Simulation summary

With PET-OMAD-S (machine-learned potential), we obtain for CuPt7Au (Imm2) a shear modulus (Hill average) of 56.03 GPa, a Young's modulus (Hill average) of 156.1 GPa, a highest zone-centre vibration of the computed cell of 185.0 cm⁻¹, an energy of mixing from Pt8Au and Cu8Au in the Immm structure of -37.94 meV/atom, a Poisson's ratio (Hill average) of 0.393 and a longitudinal speed of sound in a polycrystal of 3.961 km/s.
Calculations on Cu3Sc2InO6 (C2/m) with r²SCAN yield a shear modulus (Hill average) of 43.62 GPa, a Young's modulus (Hill average) of 118.9 GPa, an energy of mixing from CuInO2 and CuScO2 in the R-3m structure of 19.68 meV/atom, a Poisson's ratio (Hill average) of 0.363, a longitudinal speed of sound in a polycrystal of 6.251 km/s and a transverse speed of sound in a polycrystal of 2.895 km/s.
Calculations on CaAlF6 (Fm-3m) with SevenNet-0 (machine-learned potential) yield a shear modulus (Hill average) of 22.12 GPa, a Young's modulus (Hill average) of 58.60 GPa, an elastic constant C11 of 127.9 GPa, an elastic constant C12 of 19.59 GPa, an elastic constant C44 of 10.91 GPa and a Poisson's ratio (Hill average) of 0.325.
Calculations on PdNi5 (P-62m) with SevenNet-0 (machine-learned potential) yield a shear modulus (Hill average) of 67.42 GPa, a Young's modulus (Hill average) of 182.5 GPa, an elastic constant C11 of 292.2 GPa, an elastic constant C12 of 172.7 GPa, an elastic constant C13 of 143.8 GPa and an elastic constant C33 of 366.2 GPa.
With MACE-MPA-0 (machine-learned potential), we obtain for La2BiTe (R-3m) a shear modulus (Hill average) of 24.03 GPa, a Young's modulus (Hill average) of 61.96 GPa, an elastic constant C11 of 81.07 GPa, an elastic constant C12 of 27.48 GPa, an elastic constant C13 of 39.93 GPa and an elastic constant C33 of 64.26 GPa.
Calculations on V4GaGe (P4/mmm) with PET-OMat-S (machine-learned potential) yield a shear modulus (Hill average) of 78.57 GPa, a Young's modulus (Hill average) of 203.4 GPa, an elastic constant C11 of 236.6 GPa, an elastic constant C12 of 143.6 GPa, an elastic constant C13 of 111.1 GPa and an elastic constant C33 of 277.5 GPa.
Calculations on CaSb2F12 (P-1) with rVV10 yield a shear modulus (Hill average) of 8.62 GPa, a Young's modulus (Hill average) of 22.25 GPa and a Poisson's ratio (Hill average) of 0.290.
Calculations on Sc2Ni2BiSb (R3m) with PET-OMat-S (machine-learned potential) yield a shear modulus (Hill average) of 61.76 GPa, a Young's modulus (Hill average) of 152.7 GPa, an elastic constant C11 of 177.7 GPa, an elastic constant C12 of 54.19 GPa, an elastic constant C13 of 56.44 GPa and an elastic constant C33 of 177.3 GPa.